DFT results

crystal & case & theory & remark & principal ¹⁷O hyperfine value (smallest in size) [MHz] & principal ¹⁷O hyperfine value (middle in size) [MHz] & principal ¹⁷O hyperfine value (largest in size) [MHz] & core-polarization part of the isotropic ¹⁷O hyperfine coupling [MHz] \\
\hline
tetragonal strontium titanium oxide & Ir$_{\mathrm{Ti}}$, charge +2, spin 3/2, about C1 symmetry, nucleus: O with 1 Ir at 1.91 Å, 1 Ti at 2.08 Å and 2 Sr at 2.68 to 2.77 Å, 1.91 Å from the atom with the most spin, mean of 2 alike & HSE06 & some of the distortion may be the host's own & 6.51 & -9.66 & -10.3 & 8.32 \\